Simulation summary

* N2S3O2 (C2/c, monoclinic), pressurized to 2 GPa: r2SCAN+D3(BJ) calculated band gap Eg 1.39 eV
* SrGe5Te6 (C2/m, monoclinic): DFT (r2SCAN) (remark: doubtful) conduction-band effective mass 0.13 m_0
* LaSc (P-3m1, trigonal): r2SCAN-L N(E) within ~0.2 eV of EF 1.640 states/eV per atom, ⟨vF⟩ 1.976 10⁵ m/s
* CaCdAg4S4 (C2/m): AM05 calculated band gap Eg 0.00 eV
* GaAl2NP2 (Imm2): DFT (r2SCAN) formation enthalpy -0.71 eV per atom
* Cs3KAg2P2 (Pm): hybrid DFT (HSE06) mean atomic volume 34.2 Å^3/atom
* In6GaAlAs8 (R3m): PET-OMAD-S (machine-learned potential) stiffness matrix element C44 22.55 GPa, Voigt-Reuss-Hill Poisson ratio ν_VRH 0.294, calculated Vickers hardness (empirical relation) 3.938 GPa, polycrystalline longitudinal sound velocity 4.092 km/s, transverse sound velocity vt of the polycrystalline aggregate 2.209 km/s, Debye temperature (elastic) 245.0 K
* CdLiNaO2 (P3m1, trigonal), (11-20) biaxial strain, ε = +1.5%: DFT-LDA calculated Eg^dir 0.865 eV
* In3P2Sb (Cm, monoclinic): PET-MAD-S 1.6+D3(BJ) (machine-learned potential) mean atomic volume 28.2 Å^3/atom
* Zr2S (P6_3/mmc, hexagonal), under uniaxial strain of -0.75% in the [0001] direction: PET-OMAD-S (machine-learned potential) (remark: without LO-TO splitting) top zone-centre optical mode 326 cm⁻¹
* ordered Ru2CS0.5Se0.5 (P-6m2, hexagonal): hybrid DFT (HSE06) calculated band gap Eg 0.00 eV
* Pt2NaSe3 (R-3m, rhombohedral): DFT (PBEsol) (remark: doubtful) orientationally averaged electronic relative permittivity εr,∞ 12.44, n_avg (long-wavelength limit, mean over directions) 3.527
* ordered LuAgSe1.5S0.5 (Cm, monoclinic), pressurized to 2 GPa: hybrid DFT (HSE06) calculated Eg^dir 2.605 eV
* ordered Cs0.5K0.5Br0.5I0.5 (R3m, rhombohedral), under uniaxial strain of -1% in the [0001] direction: MS2 calculated Eg^dir 4.516 eV
* manganese metasilicate (R-3, rhombohedral): BLYP largest single-site spin moment (m_max) 4.431 μB
* Ga5P2As3 (C2): SOGGA formation enthalpy -0.31 eV per atom
* In2KCs2I5 (C2/m, monoclinic): hybrid DFT (HSE06) calculated band gap Eg 2.96 eV
* ordered InP0.25As0.25Sb0.5 (R3m, rhombohedral): DFT (PBEsol) lowest q = 0 optical phonon frequency ν_opt (minus sign if imaginary) 27.96 cm⁻¹
* Ga9Mo2Ti (Fmmm, orthorhombic), in the unit cell of TiMo2Al9: DFT (PBEsol) N(E) within ~0.4 eV of EF 0.426 states/eV per atom
* K3ClBr2 (P-3m1, trigonal), pressurized to 2 GPa: DFT (r2SCAN) static dielectric constant κ 4.2
* sodium zinc arsenate (I-4, tetragonal), under uniaxial strain of +2% in the [100] direction: SevenNet-l3i5 (machine-learned potential) mean atomic volume 15.3 Å^3/atom
* ordered In0.75Ga0.25Te0.5S0.5 (Cm, monoclinic): MS0 directionally averaged hole effective mass (harmonic mean) 0.390 m_0
* PdAu2Zn2 (R-3m), -0.5% biaxial strain in the (0001) plane: HLE17 N(E) within ~0.2 eV of EF 0.239 states/eV per atom
* ZrTa2TiSi2 (Cm): mBEEF calculated band gap Eg 0.00 eV
* ordered ZnS0.25Te0.75 (Pmm2, orthorhombic): DFT (PBEsol) (remark: doubtful) orientationally averaged electronic relative permittivity εr,∞ 8.541, n_avg (long-wavelength limit, mean over directions) 2.923
* MgSiO3 (R3c): DFT (PBEsol) formation enthalpy -2.77 eV per atom [measured: MgSiO3 (enstatite, Pbca): formation enthalpy = -1548.9 kJ/mol, or -3.2107 eV/atom (298 K)]
* W2TiC2 (Immm, orthorhombic): HSE12s+SOC mean atomic volume 11.5 Å^3/atom
* SnHf3O8 (P2, monoclinic): GW (G0W0@HSE06) calculated band gap Eg 6.18 eV
* Ni4PdCo (P3m1, trigonal), under uniaxial strain of -1.2% in the [11-20] direction: HISS (remark: doubtful: the cell isn't fully relaxed) magnetization M 0.99 μB per atom
* KCuS (Pnma): SCAN+rVV10 (remark: doubtful: it includes the strain energy of another functional's geometry) formation enthalpy -0.87 eV per atom
* Au2Ba (P6/mmm, hexagonal): DFT (r2SCAN) lowest q = 0 optical phonon frequency ν_opt (minus sign if imaginary) 44.31 cm⁻¹
* ZnBaOTe (P6_3mc, hexagonal): DFT (r2SCAN) mean atomic volume 25.9 Å^3/atom